Boltzmann equation in r²SCAN+rVV10, with Ge's mass set to 207.2 run on Sc₂GeTe₄ (C2/m), temperature: 300, mass of: Ge, mass: 207.2 finished: share of κ_lat due to interband phonon tunnelling at 300 K (r2SCAN, Boltzmann equation, mass substitution on one element) = 14.82 %, 4-phonon to total scattering rate ratio τ_4ph⁻¹/τ_tot⁻¹ for heat-carrying modes with one element's mass rescaled (phonon BTE, r2SCAN, 300 K) = 14.1 %, κ-weighted median phonon MFP at 300 K with mass substitution on one element (Boltzmann transport, r2SCAN meta-GGA) = 14.1 nm, BTE-calculated LTC along the a axis at 300 K using r2SCAN with one element assigned a different mass = 0.78 W/m-K, phonon thermal conductivity along the b axis at T = 300 K from r²SCAN Boltzmann transport calculations with the mass of one atomic species modified = 1.01 W/m-K, lattice thermal conductivity along the c axis at 300 K (BTE, r2SCAN, one element's mass modified) = 0.83 W/m-K